Relaxed structures from a DFT study of the reaction SiH3Cl* → SiH2Cl* + H* on Si-terminated CoSi2(111) precovered with 6.3 CH2CHCH2 per nm²

They can include metastable forms and reference structures, such as a clean host or a free molecule. Learned potentials proposed many of the starting structures, and made any amorphous part.

A slab (C21Co36H35Si72), relaxed in rev-vdW-DF2 with the first 54 atoms held:
164
Lattice="11.3475 0 0 -5.6737 9.8272 0 0 0 30" pbc="T T F"
Si 0 2.184 6
Si 3.783 2.184 6
Si 7.565 2.184 6
Si -1.891 5.46 6
Si 1.891 5.46 6
Si 5.674 5.46 6
Si -3.782 8.735 6
Si 0 8.735 6
Si 3.783 8.735 6
Co 1.891 1.092 6.772
Co 5.674 1.092 6.772
Co 9.456 1.092 6.772
Co 0 4.368 6.772
Co 3.783 4.368 6.772
Co 7.565 4.368 6.772
Co -1.891 7.643 6.772
Co 1.891 7.643 6.772
Co 5.674 7.643 6.772
Si 0 0 7.544
Si 3.783 0 7.544
Si 7.565 0 7.544
Si -1.891 3.276 7.544
Si 1.891 3.276 7.544
Si 5.674 3.276 7.544
Si -3.783 6.552 7.544
Si 0 6.552 7.544
Si 3.783 6.552 7.544
Si 1.891 1.092 9.088
Si 5.674 1.092 9.088
Si 9.456 1.092 9.088
Si 0 4.368 9.088
Si 3.783 4.368 9.088
Si 7.565 4.368 9.088
Si -1.891 7.643 9.088
Si 1.891 7.643 9.088
Si 5.674 7.643 9.088
Co 0 0 9.861
Co 3.783 0 9.861
Co 7.565 0 9.861
Co -1.891 3.276 9.861
Co 1.891 3.276 9.861
Co 5.674 3.276 9.861
Co -3.783 6.552 9.861
Co 0 6.552 9.861
Co 3.783 6.552 9.861
Si 0 2.184 10.633
Si 3.783 2.184 10.633
Si 7.565 2.184 10.633
Si -1.891 5.46 10.633
Si 1.891 5.46 10.633
Si 5.674 5.46 10.633
Si -3.782 8.735 10.633
Si 0 8.735 10.633
Si 3.783 8.735 10.633
Si 1.88 3.255 12.14
Si 5.666 3.256 12.134
Si -0.024 6.52 12.15
Si 3.781 6.53 12.14
Si 7.571 6.538 12.149
Si -1.919 9.795 12.143
Si 1.903 9.812 12.124
Si 5.679 9.794 12.147
Si 9.454 3.271 12.153
Co -0.026 8.71 12.91
Co -0.015 2.159 13.022
Co 3.75 2.153 13.011
Co 7.545 2.151 13.007
Co 1.87 5.428 13.009
Co 5.657 5.428 13.027
Co 3.76 8.708 13.024
Co -1.912 5.464 13.072
Co -3.792 8.691 13.069
Si 5.658 1.058 13.485
Si 9.453 1.067 13.543
Si 3.772 4.349 13.55
Si 7.555 4.341 13.543
Si 1.861 7.63 13.502
Si 1.883 1.063 13.553
Si -0.011 4.361 13.563
Si 5.656 7.622 13.56
Si -1.853 7.671 13.664
Si 0.541 9.038 15.223
Si 8.255 2.515 15.258
Si 0.756 2.584 15.267
Si 4.507 2.577 15.257
Si 2.601 5.848 15.266
Si 6.359 5.81 15.308
Si -1.249 5.904 15.342
Si 4.451 9.106 15.319
Si -3.143 9.113 15.355
Co 6.393 1.417 15.55
Co 2.635 1.489 15.626
Co 10.221 1.493 15.629
Co 8.264 4.701 15.641
Co 2.523 8.066 15.584
Co 4.494 4.744 15.652
Co 0.686 4.794 15.659
Co 6.339 7.995 15.66
Co -1.31 8.043 16.023
Si -1.187 3.644 16.416
Si 0.717 0.414 16.639
Si 8.25 0.374 16.626
Si 4.519 0.491 16.613
Si 6.361 3.603 16.649
Si 2.591 3.693 16.63
Si 0.748 6.946 16.619
Si 4.43 6.933 16.637
Si -3.215 6.849 16.724
C -1.032 8.313 18.082
H 6.993 2.095 18.352
H 3.002 6.205 18.414
C 0.065 7.306 18.372
C -0.841 9.788 18.402
C 8.796 0.57 18.494
C 6.668 3.132 18.52
C 2.538 3.618 18.55
H 6.919 5.791 18.493
C 3.806 6.964 18.467
H -1.967 7.998 18.544
C -4.773 9.811 18.508
H 4.053 9.806 18.454
H 9.118 1.622 18.572
H -2.717 5.343 18.578
C -3.405 6.205 18.558
H 3.298 7.926 18.585
H 5.902 8.941 18.629
H -3.752 9.396 18.565
H 5.846 0.228 18.729
H -0.377 6.362 18.723
H 2.604 2.537 18.763
H 7.554 3.691 18.853
H 0.375 3.889 18.923
H 3.469 4.073 18.916
H 0.809 7.62 19.12
H 4.114 0.325 19.152
C 1.37 4.185 19.282
H 4.773 2.456 19.393
C 0.685 0.942 19.631
H -0.211 1.571 19.589
C 5.638 3.094 19.584
H 5.171 5.708 19.645
C 4.673 6.68 19.636
C 8.036 0.178 19.715
C -3.272 6.955 19.839
H 1.967 8.987 19.758
H -3.914 7.826 19.985
C 1.466 4.986 20.349
C 1.49 1.044 20.694
H 2.435 5.305 20.742
C 4.833 7.489 20.692
H 2.391 0.43 20.792
C 7.874 0.957 20.791
H 8.256 1.98 20.821
C 5.732 3.703 20.772
H -1.847 5.677 20.769
C -2.48 6.566 20.849
H 4.342 8.463 20.762
H 0.579 5.358 20.866
H 6.588 4.335 21.029
H 1.284 1.753 21.497
H 4.95 3.596 21.526
H 5.469 7.196 21.53
H 7.34 0.604 21.674
H -2.438 7.122 21.787
